Calculated properties

Q: What does r2SCAN+D3(BJ) give for a neutral Pt vacancy in ZrPtSe$_{3}$Te in P3m1, no. 156 (vs. pure elements, 24 atoms/cell)?
A: The formation enthalpy is 3.01 eV.

Q: What does DFT (PBEsol) give for a neutral N vacancy (site 2 of 2) in Ti$_{5}$C$_{2}$N$_{3}$ in C2/m, no. 12 (vs. pure elements, 30 atoms/cell)?
A: The formation enthalpy is 2.78 eV.